DFT results

tantalum tungsten silicide (TaW3Si8) (Pmmm, no. 47) was studied in MACE-MPA-0 (machine-learned potential), where its bulk modulus equals 275 GPa.
calcium silver gold oxide (Ca2AgAuO4) (C2/m, no. 12) was studied in MACE-MPA-0 (machine-learned potential), where its bulk modulus equals 79 GPa.
Within r2SCAN, BiInSb2Te6 (Imm2, no. 44) is found to have a bulk modulus of 44 GPa.
Within EAM (force field), WMo2Al intermetallic (P4_2/mmc, no. 131) is found to have a bulk modulus of 243 GPa.
Within MACE-MPA-0 (machine-learned potential), potassium tungsten oxide (K2WO4) (I-42m, no. 121) is found to have a bulk modulus of 21 GPa.
BaNiF6 (R-3) was studied in PBEsol+U, where its bulk modulus equals 27 GPa.
Within PBEsol, ordered In0.5Al0.25Ga0.25S (Cm, no. 8) is found to have a bulk modulus of 35 GPa.
Within PBEsol, zirconium rhodium arsenide (ZrRhAs) (F-43m, no. 216) is found to have a bulk modulus of 163 GPa.